DFT results

Formula  Symmetry  Method  Remark  Mixing energy relative to GaAlSSe2 and GaAlSTe2 in the Cc structure [meV/atom]
Ga2Al2S2Te3Se  P1  DFT-HSE06  doubtful: it includes the strain energy of another functional's geometry  9.876